Formula	Space group	Case	Theory	Remark	Result
monoclinic ZrO2	P21/c	Cl on the O site neighboring interstitial F (Cl_O–F_i), charge -1, spin 1/2, on the O site with 3 Zr at a mean 2.09 Å, about C1 symmetry, nucleus: O with 4 Zr at 2.13 to 2.23 Å, 2.17 Å from the atom with the most spin	DD-PBE0 on HSE06 geometries	-	isotropic part of the ¹⁷O hyperfine tensor 0.92 MHz; ¹⁷O anisotropic HFCC A_aniso (A∥ = A_iso + 2A_aniso) -2.94 MHz; e²qQ/h for ¹⁷O -0.89 MHz; net unpaired spin inside the atomic Voronoi polyhedron 0.037 electrons
alpha-quartz SiO2	P3221	Pb on Si's site, charge -1, spin 1/2, about C1 symmetry, nucleus: O with 1 Si at 1.58 Å and 1 Pb at 2.13 Å, 2.13 Å from the atom with the most spin	DD-PBE0 on HSE06 geometries	-	isotropic part of the ¹⁷O hyperfine tensor -129 MHz; ¹⁷O anisotropic HFCC A_aniso (A∥ = A_iso + 2A_aniso) -31.0 MHz; net unpaired spin inside the atomic Voronoi polyhedron 0.184 electrons
MgO	-	Ga on the Mg site neighboring Na on the Mg site (GaMg–NaMg), charge -1, spin 1/2, about C2v symmetry, nucleus: O with 4 Mg at 2.02 to 2.12 Å, 1 Ga at 2.09 Å and 1 Na at 2.23 Å, 2.09 Å from the atom with the most spin, mean of 2 alike	DD-PBE0 on HSE06 geometries	this charge is never the stable one	isotropic part of the ¹⁷O hyperfine tensor -116 MHz; ¹⁷O anisotropic HFCC A_aniso (A∥ = A_iso + 2A_aniso) -11.3 MHz; e²qQ/h for ¹⁷O -2.24 MHz; net unpaired spin inside the atomic Voronoi polyhedron 0.074 electrons
hexagonal La2O3	P-3m1	Si on La's site next to Sr on La's site, charge +1, spin 1/2, about C1 symmetry, nucleus: O with 4 La at 2.37 to 2.45 Å, 2.88 Å from the atom with the most spin	PBEsol on HSE06 geometries	a lower, rearranged state exists	isotropic part of the ¹⁷O hyperfine tensor -4.13 MHz; ¹⁷O anisotropic HFCC A_aniso (A∥ = A_iso + 2A_aniso) -11.5 MHz; e²qQ/h for ¹⁷O -1.49 MHz; net unpaired spin inside the atomic Voronoi polyhedron 0.074 electrons
m-HfO2	-	C on the O site neighboring In on the Hf site (CO–InHf), charge 0, spin 1/2, on the O site with 3 Hf at a mean 2.08 Å, about C1 symmetry, nucleus: O with 2 Hf at 1.98 to 2.05 Å and 1 In at 2.16 Å, 2.78 Å from the atom with the most spin	PBEsol on HSE06 geometries	-	isotropic part of the ¹⁷O hyperfine tensor -11.4 MHz; ¹⁷O anisotropic HFCC A_aniso (A∥ = A_iso + 2A_aniso) -2.83 MHz; e²qQ/h for ¹⁷O -1.03 MHz; net unpaired spin inside the atomic Voronoi polyhedron 0.020 electrons
corundum (Al2O3)	-	Si on the Al site neighboring Si on the Al site (SiAl–SiAl), charge +1, spin 1/2, about C1 symmetry, nucleus: O with 1 Si at 1.73 Å and 3 Al at 1.89 to 2.10 Å, 1.73 Å from the atom with the most spin	r2SCAN on HSE06 geometries	this charge is never the stable one; in a test radical the isotropic part was over 25% off the all-electron value	isotropic part of the ¹⁷O hyperfine tensor -114 MHz; ¹⁷O anisotropic HFCC A_aniso (A∥ = A_iso + 2A_aniso) -9.04 MHz
ordered Hf0.5Zr0.5O2	Pc	W on the Hf site neighboring interstitial O (W_Hf–O_i), polar orthorhombic phase, Hf and Zr in alternate (001) planes, charge -1, spin 1/2, about C1 symmetry, nucleus: O with 1 W at 2.10 Å, 2 Zr at 2.22 to 2.38 Å and 1 Hf at 2.31 Å, 2.1 Å from the atom with the most spin	DD-PBE0 on HSE06 geometries	-	isotropic part of the ¹⁷O hyperfine tensor 0.53 MHz; ¹⁷O anisotropic HFCC A_aniso (A∥ = A_iso + 2A_aniso) -5.24 MHz; net unpaired spin inside the atomic Voronoi polyhedron 0.045 electrons
zircon-type HfSiO4	-	Si-on-Hf antisite neighboring a missing O atom (SiHf–VO), charge -1, spin 1/2, about C1 symmetry, nucleus: O with 2 Si at 1.65 to 1.75 Å and 1 Hf at 2.35 Å, 1.75 Å from the atom with the most spin	r2SCAN on HSE06 geometries	in a test radical the isotropic part was over 25% off the all-electron value	isotropic part of the ¹⁷O hyperfine tensor -77.0 MHz; ¹⁷O anisotropic HFCC A_aniso (A∥ = A_iso + 2A_aniso) -7.78 MHz
zircon-type ZrSiO4	-	N on the O site (NO), charge +3, spin 1, about C1 symmetry, nucleus: O with 1 Si at 1.63 Å and 2 Zr at 2.12 to 2.27 Å, 2.91 Å from the atom with the most spin	DFT-HSE06	this charge is never the stable one; a lower, rearranged state exists	isotropic part of the ¹⁷O hyperfine tensor -1.72 MHz; ¹⁷O anisotropic HFCC A_aniso (A∥ = A_iso + 2A_aniso) -1.04 MHz; e²qQ/h for ¹⁷O -2.79 MHz; electric field gradient asymmetry parameter 0.75; net unpaired spin inside the atomic Voronoi polyhedron 0.009 electrons; l = 1 component of the spin population in the atom's PAW sphere 0.007 electrons
cubic Y2O3	Ia-3	N on O's site next to Si on Y's site, charge -1, spin 1/2, on the Y site with 6 O at a mean 2.28 Å, about C1 symmetry, nucleus: O with 1 Si at 1.69 Å and 3 Y at 2.50 to 2.78 Å, 2.62 Å from the atom with the most spin	r2SCAN on HSE06 geometries	this charge is never the stable one; in a test radical the isotropic part was over 25% off the all-electron value	isotropic part of the ¹⁷O hyperfine tensor -34.7 MHz; ¹⁷O anisotropic HFCC A_aniso (A∥ = A_iso + 2A_aniso) -2.21 MHz
rutile (TiO2)	-	Mg on the Ti site neighboring Mg on the Ti site (MgTi–MgTi), charge -1, spin 1/2, about C1 symmetry, nucleus: O with 1 O at 1.32 Å, 2 Mg at 2.03 to 2.25 Å and 1 Ti at 2.56 Å, 1.32 Å from the atom with the most spin	PBEsol on HSE06 geometries	this charge is never the stable one	isotropic part of the ¹⁷O hyperfine tensor -19.8 MHz; ¹⁷O anisotropic HFCC A_aniso (A∥ = A_iso + 2A_aniso) -67.6 MHz; net unpaired spin inside the atomic Voronoi polyhedron 0.395 electrons
argutite (GeO2)	-	Al on the Ge site neighboring Si on the Ge site (AlGe–SiGe), charge 0, spin 1/2, about Cs symmetry, nucleus: O with 1 Si at 1.78 Å and 2 Ge at 1.90 to 1.95 Å, 2.54 Å from the atom with the most spin, mean of 2 alike	DFT-HSE06	-	isotropic part of the ¹⁷O hyperfine tensor -3.52 MHz; ¹⁷O anisotropic HFCC A_aniso (A∥ = A_iso + 2A_aniso) -5.80 MHz; e²qQ/h for ¹⁷O 6.94 MHz; electric field gradient asymmetry parameter 0.07; net unpaired spin inside the atomic Voronoi polyhedron 0.029 electrons; site-projected net spin of s character (PAW sphere) 0.001 electrons